Calculated properties

ordered Hf0.5Zr0.5O2 [Pc], Ta_{Hf}, polar orthorhombic phase, Hf and Zr in alternate (001) planes, charge 0, spin 1/2, about C1 symmetry, nucleus: Zr with 7 O at 2.04 to 2.26 Å, 3.92 Å from the atom with the most spin by PBEsol on HSE06 geometries (remark: not checked against measurements) => e²qQ/h (⁹¹Zr) 17.2 MHz
GaP (gallium(III) phosphide), (O_{P}–O_{P}) defect complex, charge -2, C1 symmetry, local vibrational mode: the 2nd highest of 5, shared by the defect's O and O by r²SCAN (remark: the cell may be too small) => fraction of the mode's kinetic energy on the defect O atom that is farther from its nearest Ga 0.77, modal KE fraction on the defect O with the smaller d_min(O–Ga) 0.16, mode KE fraction on one Ga (1.96 Å from defect O) 0.03, angle between the displacement and a ⟨111⟩ direction for the defect O farther from its nearest Ga 7 degrees
gas-phase reaction CoCl2 + HCOOH → Co(HCOO)Cl + HCl by PW6B95-D3(BJ)//ωB97X-D3(BJ) (remark: the same calculation in ωB97M-V missed its lab check on transition metals' reaction enthalpies) => heat of reaction ΔH at 298 K 0.1 kJ/mol
rhombohedral lanthanum aluminum oxide, (N_{O}–N_{O}) defect complex, lowest formation energy configuration for each q by HSE06 (remark: rough, as the host's stress is far from linear; the supercell may bias an open shell's anisotropy; depends on the cell's size; not checked against measurements) => thermodynamic transition level ε(+4/+3) relative to the valence band maximum at a hydrostatic volumetric strain of -1.5% 0.984 eV, thermodynamic transition level ε(+4/+3) relative to the valence band maximum at a hydrostatic volumetric strain of +1.5% 1.172 eV, ε(+4/+3) − E_VBM at +2% biaxial (001) strain 0.874 eV, Fermi level above EV at which the stable charge state changes between +4 and +3, for the lowest-energy defect orientation at -1% strain under uniaxial stress along [100] 0.969 eV
F_O defect in amorphous InGaZnO4 with a low mass density of 5.53 g cm⁻³, threefold O site in the pristine host, with Ga at 1.85 Å and Zn at 1.87 and 1.97 Å by HSE06 (relaxed in HSE06) (remark: a learned potential made the glass; not checked against measurements; one site in one model; may include the glass's own relaxation; the glass itself moved as HSE06 relaxed it) => ΔE_rxn of O vacancy filling (½F2 reference, charge +2 → +1, EF = EC, negative when favored) -4.33 eV
gaseous PMe2(NCO), name: (isocyanato)dimethylphosphine by binary-encounter-Bethe (BEB) theory on G0W0 levels//ωB97X-D3(BJ) (remark: not checked against measurements) => Maxwellian EII rate coefficient at kT_e = 2 eV 3.4e-16 m³/s, Maxwellian EII rate coefficient at kT_e = 3 eV 2.7e-15 m³/s, Maxwellian EII rate coefficient at kT_e = 5 eV 1.8e-14 m³/s, Maxwellian EII rate coefficient at kT_e = 10 eV 9.5e-14 m³/s
AlH(CH3)2 adsorbed on Al-terminated γ-TiAl(110) precovered with 10.2 CH3 per nm², cell cross-section 1.37 nm^2 by optB88-vdW//rev-vdW-DF2 (remark: the same calculation in rev-vdW-DF2 missed its lab check on clean surfaces; the surface itself rearranges; an adsorbed state may be short-lived; it may split as it lands; the layer has a lower arrangement that the search missed; may include a further rebuilding of the surface; it binds differently on the clean surface) => ΔΔE_ads vs. clean surface (positive = weaker binding) 0.88 eV
adsorbed fluorine atom on freestanding single-layer WSe2 (2H phase) under a biaxial tensile strain of 4% by HSE06 (remark: the same atoms are lower as another defect; such values missed their lab check) => (+/0) level relative to the valence band maximum 0.46 eV, donor ionization energy (+/0) 1.03 eV, vacuum-referenced (+1/0) charge transition level -5.13 eV
hydroxylated monoclinic HfO2(-111), with 2.3 terminal OH and 2.3 bridging OH per nm², S atom (bonded to O and Hf of the surface) of adsorbed atomic S, coverage 0.76 per nm² by HSE06 ΔSCF on r2SCAN+rVV10 geometries (remark: its lab check passed, but had no case like this; a bond of the surface opens) => S 2p3/2 core-level binding energy (CLBE, from the surface's pre-adsorption vacuum level, aligned to one measured peak) 167.59 eV
ordered In0.5Al0.5P [P-4m2], Te_{P} by r²SCAN => Q_Bader(Te), q = +1 -1.06 e
gaseous TaI(CO)4 by ωB97X-D3(BJ) => molecular dipole moment 0.62 D
bare TiN(100), ordered monolayer of the thiol C11H22S (R-SH → RS* + ½ H2, R = undec-10-enyl), 4.48 molecules per nm², 2 per cell by rev-vdW-DF2 => gauche defect count of the molecular tails 0 per cell, number of adsorbate–surface bonds averaged over the molecules 1.5 per molecule, avg. bond length, adsorbate S to substrate Ti 2.56 Å
adsorbate-free Ru (0001) facet, surface Ru atom (bonded to 9 Ru, and to C and Hf of the adsorbate; 0.1 Å above the adsorbate-free surface's top heavy atom; one of 2 alike) beside intact adsorbed HfCp2Me2, areal coverage of 0.99 per square nanometer by r2SCAN ΔSCF on r2SCAN+rVV10 geometries (remark: its lab check passed, but had no case like this; partly dissociated, with a bond stretched by over 18%) => EB(Ru 3d5/2) (EF = 0, calibrated to one experimental line) 279.70 eV, EB(Ru 3d5/2) − EB(substrate Ru 3d5/2) -0.30 eV, initial-state part of BE(Ru 3d5/2) − BE(substrate Ru 3d5/2) -0.37 eV, relaxation contribution to the Ru 3d5/2 chemical shift with respect to the substrate peak 0.07 eV
silanol-terminated SiO2 (α-cristobalite, (101) face) with 4.9 single ≡Si–OH sites per nm², C atom (in a molecule with no bond to the surface; bonded to 3 H and Ga) of intact adsorbed GaMe, areal coverage of 0.61 per square nanometer by PBEsol ΔSCF on r2SCAN+rVV10 geometries (remark: its lab check passed, but had no case like this; at best metastable, as a reacted form is lower) => C 1s core-level binding energy (CLBE, from the surface's pre-adsorption vacuum level, aligned to one measured peak) 288.70 eV
AlN (aluminum nitride), Ta_{Al}, charge +1, spin 1/2, about Cs symmetry, nucleus: Ta with 5 N at 1.96 to 2.78 Å, part of the defect and with the most spin by DD-PBE0 on HSE06 geometries => net spin within the atom's Voronoi cell 0.671 electrons
zircon-type hafnium orthosilicate, Bi_{Hf}, charge 0, spin 1/2, about D2d symmetry, nucleus: Si with 4 O at 1.62 to 1.63 Å, 3.03 Å from the atom with the most spin, mean of 2 alike by DD-PBE0 on HSE06 geometries => net spin within the atom's Voronoi cell 0.004 electrons
the reaction Al(C2H5)3* → Al(C2H5)2* + C2H5* on Al/Co-terminated CoAl(110) precovered with 4.4 C2H5 per nm², 0.91 nm² cell by harmonic transition-state theory on optB88-vdW//rev-vdW-DF2 (remark: the same calculation in rev-vdW-DF2 missed its lab check on clean surfaces' barriers; an adsorbed state may be short-lived; it may split as it lands; the layer rearranges into a higher form than its reference, and a lower one may exist; getting through the layer probably has a higher barrier; may be too fast, as any rise to the separated fragments isn't counted) => log10 of the forward rate coefficient in s⁻¹ at 200 °C 3.3, log10 of the forward rate coefficient in s⁻¹ at 300 °C 4.5, log10 of the forward rate coefficient in s⁻¹ at 400 °C 5.3
bare, unpassivated (001) surface of the C54 polymorph of TiSi2, surface Ti atom (bonded to 7 Si, and to N of the adsorbate; 0.1 Å above the adsorbate-free surface's top heavy atom) beside reacted Ti(NEtMe)4 (split into C9H24N3Ti (on Si and Ti) and C3H8N (on Ti)), areal coverage of 0.64 per square nanometer by r2SCAN ΔSCF on r2SCAN+rVV10 geometries (remark: its lab check passed, but had no case like this; the thin slab distorts; the surface is metastable, as it has a lower form; its calibration, in a metal, may not carry over; other products may be lower) => EB(Ti 2p3/2) (EF = 0, calibrated to one experimental line) 453.94 eV
initially clean Nb(110) after adsorption of 19.6 N atoms per nm², removal of one surface atom as Nb(g), 0.92 nm^2 surface supercell by r2SCAN+rVV10 (remark: not checked against measurements; an upper bound) => energy required for removal at the least strongly held site found, any ligands being taken from the surface 7.60 eV
H-covered Ge(001)-2×1, reaction Cl(g) + H* → HCl(g) (abstraction by a radical) at a surface Ge atom, 2.56 nm² cell by r2SCAN+rVV10 (remark: not checked against measurements; the path is probably at a poor site) => energy of the separated products relative to the separated reactants -1.43 eV, ΔE_rxn from the separated reactants to the adsorbed products, prior to desorption -1.67 eV, energy of desorption of the gaseous product 0.24 eV
supported Co_3 cluster on NH2- and NH-covered β-Si3N4(10-10) (4.5 and 4.5 per nm², respectively), lowest-lying isomer found, unreacted with the support by r2SCAN+rVV10 (remark: this method missed its lab check; may include a change of the surface itself; an atom lies within the surface; the flat form isn't level; the reference is hcp Co, though this method puts fcc lower) => energy per atom above the bulk-metal reference 2.46 eV
Cl⁺ fragment ion production via e⁻ + ZrCl4(NH3) → ZrCl3(NH3) + Cl⁺ + 2e⁻ in the gas phase by CCSD(T)//ωB97X-D3(BJ) (remark: not checked against measurements) => thermochemical threshold at 0 K 17.69 eV
bare Ti(0001), surface Ti atom (bonded to H and 9 Ti; 0.1 Å below the adsorbate-free surface's top heavy atom; one of 3 alike) beside reacted SiMe2(NMe2)2 (split into C4H10NSi (on Ti), 2 × H (on Ti) and C2H6N (on Ti)), coverage 0.84 per nm² by PBEsol ΔSCF on r2SCAN+rVV10 geometries (remark: its lab check passed, but had no case like this; other products may be lower) => EB(Ti 2p3/2) (EF = 0, calibrated to one experimental line) 453.66 eV, EB(Ti 2p3/2) − EB(substrate Ti 2p3/2) -0.07 eV
a 3-atom In cluster on bare RuAl(110), unreacted with the surface by RPBE (remark: the same calculation in r2SCAN+rVV10 missed its lab check) => heaped or upright minus flat-lying energy difference 1.02 eV
hydroxylated α-Al2O3(0001) surface with 15.3 nm⁻² of bridging OH, reaction O-GaMe2* + H2O → O-GaMe(OH)* + CH4 (co-reactant's ligand exchange; following O-H* + GaMe3 → O-GaMe2* + CH4; the grafted Ga is bonded to one O and one OH of the surface), slab area 1.37 nm² per cell by HSE06-D3(BJ)//r2SCAN+rVV10 (remark: r2SCAN+rVV10 missed its lab check on barriers) => energy barrier relative to the adsorbed reactants 1.18 eV, transition-state energy relative to the separated reactants 0.52 eV, backward activation energy from the adsorbed product complex 1.47 eV
H3PO4-mediated Si–N bond cleavage in the Si(NH2)2(OH)-NHSiH3 cluster model of SiN_x in water, with 2 extra explicit solvent waters and 1 molar etchant, a second alternative (associative) to the lowest-lying pathway found by r2SCAN-D4/SMD//B3LYP-D4 (remark: this method missed its lab check; rough, as a constrained structure stands in for a saddle; ωB97M-V's Si-N barriers are far below those from measured etch rates) => overall free-energy barrier ΔG‡ (25 °C, largest climb from the reactants or any earlier minimum) 53.2 kJ/mol
amorphous In-Ga-Zn oxide (In:Ga:Zn = 3:2:1), O atom (bonded to 2 In and 1 Zn; to 2 In and 2 Zn without the defect; 2.84 Å from the defect) at interstitial H (charge +1; as a hydroxyl; nearest metals Ga at 2.4 Å, Zn at 2.4 Å, Zn at 2.6 Å, In at 2.6 Å and In at 2.7 Å) by r²SCAN (remark: such values missed their lab check; a learned potential made the glass) => C_Q(¹⁷O) 4.87 MHz, quadrupole asymmetry parameter η 0.22
surface dissociation of HI* to H* + I* on Mo(321) precovered by iodine (6.3 atoms nm⁻²), cell cross-section 1.11 nm^2 by r2SCAN+rVV10//rev-vdW-DF2 (remark: the same calculation in rev-vdW-DF2 missed its lab check on clean surfaces' barriers) => reverse barrier referenced to the products adsorbed separately 2.13 eV
SiI3OCH3* on Si-terminated ZrSi2(021) (c < a < b) by r2SCAN+rVV10//rev-vdW-DF2 (remark: the same calculation in rev-vdW-DF2 missed its lab check on binding energies) => ΔG of adsorption at 200 °C and a pressure of 10 Pa, harmonic adsorbate model 0.60 eV, ΔG of adsorption at 300 °C and a pressure of 10 Pa, harmonic adsorbate model 0.88 eV, ΔG of adsorption at 400 °C and a pressure of 10 Pa, harmonic adsorbate model 1.16 eV
NbSi2 (niobium disilicide) [P6222], B_{Si} by r²SCAN (remark: not checked against measurements) => formation energy relative to the most stable B site in the extreme Si-rich limit, where a native defect has zero formation energy 2.24 eV
bare 4H-SiC(11-20), surface Si atom (bonded to 3 C, and to O of the adsorbate; 0.1 Å below the adsorbate-free surface's top heavy atom) beside intact adsorbed acetylacetone (enol), coverage 0.93 per nm² by r2SCAN ΔSCF on r2SCAN+rVV10 geometries (remark: at best metastable, as a reacted form is lower) => Si 2p3/2 core-level binding energy (CLBE, from the surface's pre-adsorption vacuum level, aligned to one measured peak) 105.51 eV, EB(Si 2p3/2) − EB(substrate Si 2p3/2) -0.03 eV, initial-state part of BE(Si 2p3/2) − BE(substrate Si 2p3/2) -0.32 eV, relaxation contribution to the Si 2p3/2 chemical shift with respect to the substrate peak 0.29 eV
gas-phase dissociation SeMe(SMe)⁺ → SeMe + SMe⁺ (rearranged) by ωB97M-V//ωB97X-D3(BJ) (remark: not checked against measurements) => ΔE of dissociation at 0 K 2.32 eV